Calculated properties

C$_6$O$_2$N$_4$F$_6$(10-2) surface [P2$_1$/c, #14] | r2SCAN+rVV10 | surface energy: 0.13 J/m2
CaAl$_2$O$_4$(10-1) surface [P2$_1$, #4] | DFT (r2SCAN) | surface energy: 1.17 J/m2
Mn$_8$Si$_2$B$_3$ [Pmmn, #59] | r2SCAN+DMFT at 600 K with a fixed double counting | resistivity's change with a tenth of the assumed scattering rate: 3 % | paramagnet's power factor at 600 K by DMFT: 0.2 μW/(cm K²) | paramagnet's electronic thermal conductivity at 600 K by DMFT: 9.7 W/(m K)
(H$_3$O)$_2$TiF$_6$ [P321, #150] | r2SCAN+rVV10 | formation energy: -2.13 eV/atom
Li$_5$Sn$_2$(0001) surface [R-3m, #166] | r2SCAN+rVV10 | surface energy: 0.64 J/m2
Sc6AsS3 [P21/m], (20-1) surface | DFT (r2SCAN) | surface energy: 0.96 J/m2
La$_5$Te$_7$ [C2/m, #12] | DFT (r2SCAN) | density: 5.91 g/cm³ | energy above competing phases: 27 meV/atom | cohesive energy: 4.81 eV/atom | states at Fermi level: 0.18 per eV per atom
CdSn$_3$Nb$_2$O$_9$ [Cm, #8] | DFT (r2SCAN) | volume: 15.5 Å³/atom
CuAlSeS [I2$_1$2$_1$2$_1$, #24] | hybrid DFT (HSE06) | computed band gap: 2.63 eV
Ni$_6$Al$_2$B [Fm-3m, #225] | PBEsol, Reuss's bound at 300 K | Reuss bulk modulus at 300 K by PBEsol: 196.2 GPa
InAsO$_3$ [R3m, #160] | HSEsol | formation energy: -1.45 eV/atom
Zr$_2$Mo$_2$C$_3$(201) surface [C2/m, #12] | DFT (r2SCAN) | surface energy: 2.30 J/m2
La2O2(O2) [C2/m] | r2SCANh | computed least direct gap: 5.11 eV | computed band gap with spin-orbit coupling: 4.90 eV | density: 6.13 g/cm³ | energy above competing phases: -64 meV/atom
Tm$_2$MgSe$_4$ [Fd-3m, #227] | r2SCAN+rVV10 | formation energy: -1.97 eV/atom
CsErZnTe3 [Cmcm] | HSEsol (remark: without LO-TO splitting) | highest zone-center phonon frequency: 193 cm-1
Ni$_4$Ta$_2$O$_9$ [P-3c1, #165] | r2SCAN+U | free path beyond which half of the heat is carried at 300 K by the Boltzmann equation in r2SCAN+U: 83.5 nm | share of the heat-carrying phonons' scattering that is by four-phonon collisions at 300 K by the Boltzmann equation in r2SCAN+U: 4.7 % | rise in the lattice thermal conductivity in r2SCAN+U at 300 K with one isotope of each element: 0.92 %
Tl$_2$SnAs$_2$Se$_6$ [P-3, #147] | HSE06 with spin-orbit coupling where it matters, at 300 K | density-of-states mass of the holes in HSE06: 3.27 mₑ | density-of-states mass of the electrons in HSE06: 0.35 mₑ
ordered Mg$_{0.75}$Zn$_{0.25}$Te [I-42m, #121] | r2SCAN+rVV10 | density: 4.20 g/cm³ | energy above competing phases: 13 meV/atom | cohesive energy: 3.04 eV/atom
Nd$_2$CoPtO$_6$ [P2$_1$/c, #14] | r2SCAN+U | free path beyond which half of the heat is carried at 300 K by the Boltzmann equation in r2SCAN+U: 42.1 nm | share of the heat-carrying phonons' scattering that is by four-phonon collisions at 300 K by the Boltzmann equation in r2SCAN+U: 4.3 % | share of the lattice thermal conductivity in r2SCAN+U at 300 K that is left in grains of 50 nm: 55.1 %
Zr$_4$AuIn$_3$ [P4/mmm, #123] | DFT (r2SCAN) | shear modulus: 42 GPa | Young's modulus: 112 GPa
ordered Mg$_{0.25}$Cd$_{0.75}$S [P-43m, #215] | DFT (r2SCAN) | lattice thermal conductivity in its best direction at 300 K by the Boltzmann equation in r2SCAN: 8.84 W/(m K)
CaYCuAs$_2$(10-12) surface [P6$_3$mc, #186] | DFT (r2SCAN) | surface energy: 1.13 J/m2
Hf$_3$SnO$_8$(1-11) surface [P1, #1] | DFT (r2SCAN) | surface energy: 1.38 J/m2
BiZrO4 [P-1], (01-1) surface | DFT (r2SCAN) | ionization energy: 6.07 eV
Th$_3$Au [Cmcm, #63] | the Boltzmann equation for a metal (on r2SCAN's electron-phonon coupling, with PBEsol's spin-orbit correction) | mean free path of electrons at 300 K in r2SCAN, with any correction for spin-orbit coupling: 3.0 nm | phonon-limited resistivity at 300 K: 62.82 μΩ cm | resistivity at 300 K of a square wire 8 nm wide in r2SCAN, with any correction for spin-orbit coupling: 53.7 μΩ cm | Drude lifetime of the electrons at 300 K in r2SCAN, with any correction for spin-orbit coupling: 7.2 fs | ratio of the highest to the lowest resistivity by direction in r2SCAN, with any correction for spin-orbit coupling: 2.18 | phonon-limited resistivity at 300 K along the best direction in r2SCAN, with any correction for spin-orbit coupling: 41.68 μΩ cm
V8O [P42/mnm] | Boltzmann equation in r2SCAN (remark: without scattering by electrons; metallic, and in good metals electrons carry most of the heat; the lattice part leaves out scattering by electrons, so may be too high) | ratio of the best direction's lattice thermal conductivity to the worst's at 300 K by the Boltzmann equation in r2SCAN: 1.97 | lattice thermal conductivity in r2SCAN at 300 K in the worst direction: 29.22 W/(m K) | mean lattice thermal conductivity at 300 K by the Boltzmann equation in r2SCAN: 38.68 W/(m K)
Co$_2$AlO$_4$ [Imma, #74] | DFT (r2SCAN) | net magnetic moment: 0.00 μB/atom
YScZn [P4/nmm] | r2SCAN+rVV10 | volume: 23.2 Å³/atom
Ba2GeAs2 [P21/c] | r2SCAN, of the electrons alone, at long wavelengths | birefringence: 0.280 | refractive index: 3.160
C-type Sc$_2$O$_3$ | a fit to the RPA's screening (on r2SCAN's bands) | inverse range of the screening: 1.44 Å⁻¹
BaCa2Y6O12 [P-6] | PBE0 | static dielectric constant: 22.1
K$_2$GeSe$_3$ [P-1, #2] | DFT (r2SCAN) | electronic permittivity by r2SCAN: 4.17